Formula, Space group, Method, Density of electronic states g(E) within roughly 0.2 eV on either side of the Fermi level [states/eV per atom], Mean magnitude of the group velocity on the Fermi surface [10⁵ m/s]
RuCuGa2, Fm-3m, LDA (VWN), 0.489, 6.252